With PBEsol ΔSCF on r2SCAN+rVV10 geometries, we obtain for a C atom (in C6H16NSi; bonded to 3 H and C; one of 4 alike) of reacted SiH3(NiPr2) (split into C6H16NSi (on Cu) and H (on Cu)) on pristine copper (111) substrate (coverage 1.14 per nm²) (remark: not checked against measurements; other products may be lower; the hole is probably overscreened in this small cell; a charge-transfer final state, so the main line may lie higher) a vacuum-referenced C 1s binding-energy shift (work function of the adsorbate-free surface added) vs. gas-phase SiH3(NiPr2) (C bonded to 3 H and C) of -0.12 eV.
Calculations on a C atom (bonded to 3 H and C; one of 2 alike) of intact adsorbed acetone on clean anatase-TiO2(101) slab (coverage 0.86 per nm²) with r2SCAN ΔSCF on r2SCAN+rVV10 geometries (remark: not checked against measurements) yield a C 1s binding energy shift vs. C bonded to 3 H and C in gas-phase propan-2-one of -0.02 eV, an initial-state part of the C 1s shift (relative to C bonded to 3 H and C in gaseous acetone) of 1.15 eV and a final-state (screening) part of the C 1s shift (relative to C bonded to 3 H and C in gaseous acetone) of -1.17 eV.